hybrid DFT (HSE06) run on 4H-SiC in P63mc, Au on Si's site, 4H polytype, charge -2, spin 1/2, on the hexagonal site of Si, about Cs symmetry, nucleus: C with 4 Si at 1.87 to 1.90 Å, 4.79 Å from the atom with the most spin, mean of 4 alike finished: ¹³C Fermi contact term a = 4.76 MHz, dipolar part of the ¹³C hyperfine interaction, (A∥ − A_iso)/2 = 1.18 MHz, spin density integrated over the atom's Voronoi cell = 0.010 electrons, s-orbital spin population in the atom's PAW sphere = 0.001 electrons, site-projected net spin of p character (PAW sphere) = 0.005 electrons
PBEsol on HSE06 geometries run on cubic diamond (C), Sn-vacancy complex (V_C–Sn_C), charge 0, spin 1, about D3d symmetry, nucleus: C with 4 C at 1.54 to 1.55 Å, 2.41 Å from the atom with the most spin, mean of 6 alike finished: ¹³C Fermi contact term a = 5.74 MHz, dipolar part of the ¹³C hyperfine interaction, (A∥ − A_iso)/2 = 1.19 MHz, spin density integrated over the atom's Voronoi cell = 0.017 electrons